{"compound": "Al3Sb2As", "space_group": "Cmcm", "system": "+1.2% uniaxial strain along [001]", "method": "r2SCAN", "distance from As to its farthest first-shell neighbor [Å]": 2.772, "avg. transverse strain ε_T [%]": -0.330}
{"compound": "BaFeO6ScSr", "space_group": "No. 216", "method": "MACE-MPA-0 (machine-learned potential)", "lowest zone-centre optic mode frequency (negative when imaginary) [1/cm]": 38.09}
{"compound": "MoPt2", "space_group": "P6/mmm", "method": "LDA", "electronic DOS in a window of about ±0.2 eV centered on the Fermi energy [states/eV per atom]": 0.743, "⟨v_F⟩ [10⁵ m/s]": 5.179}
{"compound": "NiPS3", "space_group": "No. 12", "system": "+1% uniaxial strain along [100]", "method": "HSEsol", "total magnetic moment per atom [μB per atom]": 0.00}